| Formula | Case | Theory | Remark | In 3d5/2 relative binding energy (substrate line set to zero) [eV] | Initial-state In 3d5/2 chemical shift referenced to the substrate signal [eV] | In 3d5/2 final-state shift vs. the substrate line [eV] |
|---|---|---|---|---|---|---|
| In₂O₃(111) (bixbyite, clean surface) | surface In atom (bonded to 4 O, and to Cl of the adsorbate; 0.9 Å below the adsorbate-free surface's top heavy atom; one of 2 alike) beside the adsorbed product of the step MoO2Cl2 → MoO2Cl* + Cl*, surface coverage 0.56 nm⁻² | r2SCAN ΔSCF on r2SCAN+rVV10 geometries | its lab check passed, but had no case like this; the product may have lower forms | 0.49 | 0.43 | 0.06 |
| amorphous InGaZnO4 with 6.9 OH per nm² | In atom (bonded to 3 C, and to O of the surface) of intact adsorbed InEt3, coverage 0.86 per nm² | r2SCAN ΔSCF on r2SCAN+rVV10 geometries | its lab check passed, but had no case like this; one small patch, and a learned potential made the glass; the surface is metastable, as it has a lower form | -0.61 | -0.80 | 0.19 |